| Compound | Symmetry | System | Method | Result | measured |
|---|---|---|---|---|---|
| WC-type NbN | - | under biaxial strain of +2% in the (0001) plane | PET-MAD-S 1.6 (machine-learned potential) | min. optical phonon freq. at Γ (imag. as negative) 493.3 cm^-1 | - |
| Sn5SSe2Te2 | Cm | - | PET-OMat-S (machine-learned potential) | min. optical phonon freq. at Γ (imag. as negative) 35.82 cm^-1 | - |
| CdMg6Se2Te5 | R3m, No. 160 | - | MACE-MPA-0 (machine-learned potential) | min. optical phonon freq. at Γ (imag. as negative) 18.41 cm^-1 | - |
| SrZnF4 | P4/mmm, No. 123 | - | DFT (PBEsol) | min. optical phonon freq. at Γ (imag. as negative) -93.62 cm^-1; direction-averaged optical dielectric constant 2.593; orientationally averaged refractive index in the long-wavelength limit 1.610; ne − no 0.003 | SrZnF4 (I41/a): refractive index = 1.455 (at 589 nm) |